When Sb2CoNiO6 [P4mm] is calculated with GGA-PBEsol, the net moment is 0.1 μB per atom.

We ran PET-MAD-S 1.6 (machine-learned potential) on HgZnTe2 [R3m] (+2.4% biaxial strain in the (0001) plane) and found that its volume is 33 Å³ per atom.

When the Au-Li-Zn compound AuLiZn2 [Fm-3m] is calculated with GGA-PBE, the density is 9.184 g/cm³, the mean distance to the nearest neighbour is 2.699 Å, the lattice constant a is 6.232 Å and the mean distance from the Li site to its 8 nearest neighbours is 2.699 Å.

When HfWN2 [P-6] (-2.25% biaxial strain in the (0001) plane) is calculated with GGA-PBE, the strain normal to the (0001) plane is 1.194 %.